* amorphous In-Zn mixed oxide with a molar In-to-Zn ratio of 1:5, O atom (bonded to 4 Zn; 2.59 Å from the defect) at an O vacancy holding two H (charge 0; as two H on metals; the missing O was bonded to 2 In and 2 Zn; nearest metals Zn at 2.1 Å, Zn at 2.1 Å, In at 2.2 Å, In at 2.8 Å and Zn at 3.2 Å): HSE06 on r2SCAN geometries (remark: such values missed their lab check; a learned potential made the glass) quadrupole coupling C_Q of ¹⁷O -2.06 MHz
* amorphous Ga-Zn mixed oxide with a molar Ga-to-Zn ratio of 5:1, O atom (bonded to 3 Ga; 3.57 Å from the defect) at interstitial H (charge +1; as a hydroxyl; nearest metals Ga at 2.3 Å, Zn at 2.3 Å, Ga at 2.7 Å, Ga at 3.0 Å and Ga at 3.6 Å): LAK on r2SCAN geometries (remark: such values missed their lab check; a learned potential made the glass) quadrupole coupling C_Q of ¹⁷O 5.24 MHz
* amorphous In-Ga oxide (In:Ga = 1:2), O atom (bonded to 1 In and 2 Ga; 2.83 Å from the defect) at interstitial H (charge +1; as a hydroxyl; nearest metals Ga at 2.4 Å, In at 2.6 Å, In at 2.7 Å, In at 2.9 Å and Ga at 3.1 Å): LAK on r2SCAN geometries (remark: such values missed their lab check; a learned potential made the glass; the sign means little, as η is near 1) quadrupole coupling C_Q of ¹⁷O -4.23 MHz
* amorphous Ga-Zn mixed oxide with a molar Ga-to-Zn ratio of 1:1, O atom (bonded to 1 Ga and 3 Zn; 3.71 Å from the defect) at an O vacancy (charge +2; the missing O was bonded to 2 Ga and 1 Zn; nearest metals Ga at 1.9 Å, Zn at 2.0 Å, Ga at 2.7 Å, Ga at 3.3 Å and Zn at 3.4 Å): HSE06 on r2SCAN geometries (remark: such values missed their lab check; a learned potential made the glass) quadrupole coupling C_Q of ¹⁷O 3.27 MHz
* amorphous In-Zn mixed oxide with a molar In-to-Zn ratio of 1:3, O atom (bonded to 3 In and 2 Zn; 3.06 Å from the defect) at an O vacancy holding one H (charge -1; as H on metal; the missing O was bonded to 1 In and 3 Zn; nearest metals Zn at 1.9 Å, Zn at 2.1 Å, Zn at 2.1 Å, In at 2.2 Å and Zn at 3.1 Å): LAK on r2SCAN geometries (remark: such values missed their lab check; a learned potential made the glass; it may ionize in a larger cell; metals trap two of the electrons, and in HSE06 such forms are almost never as stable as charge +1) quadrupole coupling C_Q of ¹⁷O 1.70 MHz
* amorphous In-Ga mixed oxide with a molar In-to-Ga ratio of 1:5, O atom (bonded to 1 In and 3 Ga; 2.41 Å from the defect) at interstitial H (charge -1; as a hydroxyl; nearest metals Ga at 2.5 Å, In at 2.7 Å, Ga at 2.7 Å, Ga at 2.9 Å and Ga at 2.9 Å): HSE06 on r2SCAN geometries (remark: such values missed their lab check; a learned potential made the glass; metals trap two of the electrons, and in HSE06 such forms are almost never as stable as charge +1; the sign means little, as η is near 1) quadrupole coupling C_Q of ¹⁷O -2.07 MHz
* amorphous In-Ga mixed oxide with a molar In-to-Ga ratio of 2:1, O atom (bonded to 3 In; 2.75 Å from the defect) at an O vacancy holding two H (charge 0; as two H on metals; the missing O was bonded to 2 In and 1 Ga; nearest metals Ga at 1.9 Å, In at 2.0 Å, In at 2.1 Å, In at 3.4 Å and In at 3.8 Å): LAK on r2SCAN geometries (remark: such values missed their lab check; a learned potential made the glass; the structure isn't a minimum in HSE06; includes a lasting rearrangement of the glass) quadrupole coupling C_Q of ¹⁷O 3.32 MHz
* a-InGaZnO (In:Ga:Zn = 1:1:4), O atom (bonded to 1 Ga and 2 Zn; to 1 Ga and 3 Zn without the defect; 3.51 Å from the defect) at an O vacancy with one H 4.2 Å away (charge -1; as H on metal; the missing O was bonded to 4 Zn; the metals nearest to the vacant site are Zn at 1.5 Å, Zn at 1.7 Å, In at 2.1 Å, Zn at 2.7 Å and Zn at 3.3 Å): HSE06 on r2SCAN geometries (remark: such values missed their lab check; a learned potential made the glass; it may ionize in a larger cell; metals trap two of the electrons, and in HSE06 such forms are almost never as stable as charge +1) quadrupole coupling C_Q of ¹⁷O 4.06 MHz
* a-InGaZnO (In:Ga:Zn = 1:1:2), O atom (bonded to 1 Ga and 2 Zn; 2.93 Å from the defect) at an O vacancy with one H 3.1 Å away (charge -1; as H on metal; the missing O was bonded to 2 Ga and 1 Zn; the metals nearest to the vacant site are In at 1.8 Å, Zn at 2.1 Å, Ga at 2.7 Å, In at 3.0 Å and Ga at 3.1 Å): HSE06 on r2SCAN geometries (remark: such values missed their lab check; a learned potential made the glass; it may ionize in a larger cell; metals trap two of the electrons, and in HSE06 such forms are almost never as stable as charge +1; the sign means little, as η is near 1) quadrupole coupling C_Q of ¹⁷O -4.40 MHz
* amorphous In-Ga-Zn oxide (In:Ga:Zn = 2:1:2), O atom (bonded to 1 In, 1 Ga and 1 Zn; 2.80 Å from the defect) at an O vacancy (charge +2; the missing O was bonded to 1 In, 1 Ga and 1 Zn; nearest metals Zn at 2.7 Å, Zn at 2.7 Å, Ga at 2.8 Å, In at 3.1 Å and Ga at 3.6 Å): LAK on r2SCAN geometries (remark: such values missed their lab check; a learned potential made the glass; includes a lasting rearrangement of the glass) quadrupole coupling C_Q of ¹⁷O 4.94 MHz
* a-InGaZnO (In:Ga:Zn = 5:1:3), O atom (bonded to 1 In and 3 Zn at 1.97 to 2.24 Å), defect-free, melt-quenched sample 5: r2SCAN meta-GGA (remark: such values missed their lab check; a learned potential made the glass) quadrupole coupling C_Q of ¹⁷O 2.76 MHz, field-gradient asymmetry η 0.33
* amorphous In-Ga mixed oxide with a molar In-to-Ga ratio of 1:1, O atom (bonded to 3 In and 1 Ga; 3.83 Å from the defect) at two interstitial H from a split H2 (charge 0; as one H on metal and a hydroxyl; the metals nearest to either H are In at 1.8 Å, Ga at 2.3 Å, In at 2.7 Å, In at 2.7 Å and In at 2.8 Å): HSE06 on r2SCAN geometries (remark: such values missed their lab check; a learned potential made the glass) quadrupole coupling C_Q of ¹⁷O -2.62 MHz
* amorphous In-Zn mixed oxide with a molar In-to-Zn ratio of 1:2, O atom (bonded to 1 In and 3 Zn at 2.00 to 2.20 Å), defect-free, melt-quenched sample 3: r2SCAN meta-GGA (remark: such values missed their lab check; a learned potential made the glass) quadrupole coupling C_Q of ¹⁷O -2.84 MHz, field-gradient asymmetry η 0.70
* amorphous Ga-Zn mixed oxide with a molar Ga-to-Zn ratio of 1:5, O atom (bonded to 4 Zn; 3.21 Å from the defect) at an O vacancy holding two H (charge +2; as one H on metal and a hydroxyl; the missing O was bonded to 1 Ga and 3 Zn; nearest metals Ga at 1.8 Å, Zn at 1.9 Å, Zn at 2.5 Å, Ga at 3.2 Å and Zn at 3.2 Å): HSE06 on r2SCAN geometries (remark: such values missed their lab check; a learned potential made the glass) quadrupole coupling C_Q of ¹⁷O -0.99 MHz
* a-InGaZnO (In:Ga:Zn = 1:3:2), O atom (bonded to 1 In and 2 Ga; 1.56 Å from the defect) at interstitial H (charge +1; as a hydroxyl; nearest metals Ga at 2.3 Å, Zn at 2.4 Å, Zn at 2.4 Å, Ga at 2.7 Å and Zn at 2.7 Å): LAK on r2SCAN geometries (remark: such values missed their lab check; a learned potential made the glass; the sign means little, as η is near 1) quadrupole coupling C_Q of ¹⁷O -4.24 MHz
* a-InGaZnO (In:Ga:Zn = 3:1:1), O atom (bonded to 2 In and 1 Ga; 1.63 Å from the defect) at interstitial H (charge +1; as a hydroxyl; nearest metals In at 2.6 Å, Ga at 2.7 Å, In at 2.7 Å, In at 2.8 Å and In at 2.8 Å): HSE06 on r2SCAN geometries (remark: such values missed their lab check; a learned potential made the glass) quadrupole coupling C_Q of ¹⁷O 4.55 MHz
* a-InGaZnO4 model prepared by cooling at 270 K/ps, O atom (bonded to 1 In, 1 Ga and 2 Zn; to 2 In and 2 Zn without the defect; 3.76 Å from the defect) at an O vacancy holding one H (charge -1; as H on metal; the missing O was bonded to 1 In, 1 Ga and 2 Zn; nearest metals Ga at 1.7 Å, Zn at 1.9 Å, In at 2.1 Å, Zn at 2.2 Å and Zn at 3.4 Å): HSE06 on r2SCAN geometries (remark: such values missed their lab check; a learned potential made the glass; metals trap two of the electrons, and in HSE06 such forms are almost never as stable as charge +1) quadrupole coupling C_Q of ¹⁷O 2.31 MHz
* a-InGaZnO (In:Ga:Zn = 5:1:6), O atom (bonded to 2 In and 2 Zn; 3.46 Å from the defect) at an O vacancy holding one H (charge +1; as H on metal; the missing O was bonded to 1 In and 2 Zn; nearest metals Zn at 1.9 Å, Zn at 2.0 Å, In at 2.3 Å, Zn at 2.8 Å and Zn at 3.1 Å): HSE06 on r2SCAN geometries (remark: such values missed their lab check; a learned potential made the glass; includes a lasting rearrangement of the glass) quadrupole coupling C_Q of ¹⁷O -3.96 MHz
* amorphous In-Zn oxide (In:Zn = 5:1), O atom (bonded to 4 In; 3.99 Å from the defect) at interstitial H (charge -1; as H on metal; nearest metals In at 1.9 Å, In at 2.0 Å, In at 2.8 Å, Zn at 3.0 Å and In at 3.2 Å): r2SCAN meta-GGA (remark: such values missed their lab check; a learned potential made the glass; usually not the lowest form at this charge; includes a lasting rearrangement of the glass; the sign means little, as η is near 1) quadrupole coupling C_Q of ¹⁷O -2.47 MHz, field-gradient asymmetry η 0.95
* a-InGaZnO (In:Ga:Zn = 1:4:1), O atom (bonded to 2 Ga and 1 Zn; 2.53 Å from the defect) at interstitial H (charge +1; as a hydroxyl; nearest metals Zn at 2.4 Å, Ga at 2.5 Å, Ga at 2.5 Å, In at 2.7 Å and In at 2.8 Å): HSE06 on r2SCAN geometries (remark: such values missed their lab check; a learned potential made the glass) quadrupole coupling C_Q of ¹⁷O 3.45 MHz
* a-InGaZnO (In:Ga:Zn = 4:1:1), O atom (bonded to 2 In and 1 Ga; to 1 In and 2 Ga without the defect; 3.10 Å from the defect) at interstitial H (charge -1; as H on metal; nearest metals In at 1.8 Å, In at 2.1 Å, Zn at 3.0 Å, In at 3.1 Å and In at 3.4 Å): HSE06 on r2SCAN geometries (remark: such values missed their lab check; a learned potential made the glass; usually not the lowest form at this charge) quadrupole coupling C_Q of ¹⁷O 3.95 MHz
* amorphous Ga2O3, O atom (bonded to 3 Ga at 1.85 to 1.89 Å) (the higher in coupling of 2 such), defect-free, melt-quenched sample 7: r2SCAN meta-GGA (remark: such values missed their lab check; a learned potential made the glass) quadrupole coupling C_Q of ¹⁷O 5.70 MHz, field-gradient asymmetry η 0.39
* a-InGaZnO (In:Ga:Zn = 2:3:1), O atom (bonded to 1 In, 1 Ga and 2 Zn; 1.61 Å from the defect) at interstitial H (charge +1; as a hydroxyl; nearest metals Zn at 2.3 Å, Zn at 2.4 Å, Ga at 2.4 Å, Ga at 2.5 Å and In at 3.0 Å): r2SCAN meta-GGA (remark: such values missed their lab check; a learned potential made the glass) quadrupole coupling C_Q of ¹⁷O 2.41 MHz, field-gradient asymmetry η 0.39
* a-InGaZnO (In:Ga:Zn = 3:2:1), O atom (bonded to 3 In and 1 Zn; 3.46 Å from the defect) at an O vacancy with one H 2.8 Å away (charge -1; as H on metal; the missing O was bonded to 4 In; the metals nearest to the vacant site are In at 1.7 Å, In at 2.0 Å, In at 2.2 Å, In at 2.4 Å and Ga at 3.4 Å): LAK on r2SCAN geometries (remark: such values missed their lab check; a learned potential made the glass; it may ionize in a larger cell; metals trap two of the electrons, and in HSE06 such forms are almost never as stable as charge +1) quadrupole coupling C_Q of ¹⁷O -0.41 MHz
* amorphous In-Zn mixed oxide with a molar In-to-Zn ratio of 1:1, O atom (bonded to 2 In and 2 Zn; 3.74 Å from the defect) at an O vacancy with one H 2.3 Å away (charge -1; as H on metal; the missing O was bonded to 1 In and 3 Zn; the metals nearest to the vacant site are In at 1.5 Å, Zn at 1.7 Å, Zn at 1.9 Å, Zn at 2.4 Å and Zn at 3.4 Å): r2SCAN meta-GGA (remark: such values missed their lab check; a learned potential made the glass; it may ionize in a larger cell; metals trap two of the electrons, and in HSE06 such forms are almost never as stable as charge +1) quadrupole coupling C_Q of ¹⁷O 3.55 MHz, field-gradient asymmetry η 0.48
* amorphous Ga-Zn oxide (Ga:Zn = 1:2), O atom (bonded to 2 Ga and 1 Zn; to 1 Ga and 2 Zn without the defect; 2.63 Å from the defect) at an O vacancy holding one H (charge -1; as H on metal; the missing O was bonded to 1 Ga and 2 Zn; nearest metals Zn at 1.4 Å, Ga at 1.6 Å, Zn at 2.3 Å, Zn at 3.2 Å and Zn at 3.3 Å): LAK on r2SCAN geometries (remark: such values missed their lab check; a learned potential made the glass; metals trap two of the electrons, and in HSE06 such forms are almost never as stable as charge +1) quadrupole coupling C_Q of ¹⁷O 4.14 MHz
* amorphous In-Zn oxide (In:Zn = 2:1), O atom (bonded to 3 In and 1 Zn at 1.98 to 2.30 Å) (the lower in coupling of 2 such), defect-free, quenched sample 6: r2SCAN meta-GGA (remark: such values missed their lab check; a learned potential made the glass) quadrupole coupling C_Q of ¹⁷O 1.58 MHz, field-gradient asymmetry η 0.73
* a-InGaZnO (In:Ga:Zn = 2:1:3), O atom (bonded to 1 Ga and 3 Zn; 3.50 Å from the defect) at interstitial H (charge -1; as H on metal; nearest metals Zn at 1.6 Å, In at 1.9 Å, Zn at 2.4 Å, Zn at 2.5 Å and Ga at 2.9 Å): r2SCAN meta-GGA (remark: such values missed their lab check; a learned potential made the glass; usually not the lowest form at this charge) quadrupole coupling C_Q of ¹⁷O 2.40 MHz, field-gradient asymmetry η 0.62
* a-InGaZnO (In:Ga:Zn = 10:1:1), O atom (bonded to 3 In; 2.96 Å from the defect) at an O vacancy holding one H (charge +1; as H on metal; the missing O was bonded to 4 In; nearest metals In at 2.1 Å, In at 2.1 Å, In at 2.5 Å, In at 2.9 Å and Zn at 3.7 Å): LAK on r2SCAN geometries (remark: such values missed their lab check; a learned potential made the glass) quadrupole coupling C_Q of ¹⁷O 4.36 MHz
* amorphous Ga-Zn oxide (Ga:Zn = 2:1), O atom (bonded to 2 Ga and 1 Zn; 2.66 Å from the defect) at an O vacancy with one H 3.6 Å away (charge -1; as H on metal; the missing O was bonded to 2 Ga and 1 Zn; the metals nearest to the vacant site are Ga at 1.5 Å, Ga at 1.6 Å, Zn at 2.1 Å, Ga at 3.2 Å and Ga at 3.2 Å): HSE06 on r2SCAN geometries (remark: such values missed their lab check; a learned potential made the glass; metals trap two of the electrons; includes a lasting rearrangement of the glass) quadrupole coupling C_Q of ¹⁷O 4.89 MHz
* a-InGaZnO (In:Ga:Zn = 1:3:6), O atom (neighbours Zn at 1.89 Å (which has 4 O), Zn at 1.91 Å (4 O), Ga at 2.15 Å (4 O), In at 2.44 Å (4 O); 3.12 Å from the defect) at an O vacancy holding one H (charge -1; as H on metal; the missing O was bonded to 1 In, 1 Ga and 2 Zn; nearest metals Zn at 1.9 Å, Zn at 2.0 Å, Ga at 2.0 Å, In at 2.2 Å and Zn at 2.8 Å): r2SCAN meta-GGA (remark: such values missed their lab check; a learned potential made the glass; it may ionize in a larger cell; metals trap two of the electrons, and in HSE06 such forms are almost never as stable as charge +1) quadrupole coupling C_Q of ¹⁷O 3.19 MHz, field-gradient asymmetry η 0.49
* amorphous In2O3, O atom (bonded to 3 In; 3.56 Å from the defect) at an O vacancy with one H 2.8 Å away (charge -1; as H on metal; the missing O was bonded to 4 In; the metals nearest to the vacant site are In at 1.8 Å, In at 2.1 Å, In at 2.1 Å, In at 2.6 Å and In at 3.7 Å): r2SCAN meta-GGA (remark: such values missed their lab check; a learned potential made the glass; it may ionize in a larger cell; metals trap two of the electrons, and in HSE06 such forms are almost never as stable as charge +1) quadrupole coupling C_Q of ¹⁷O 4.64 MHz, field-gradient asymmetry η 0.58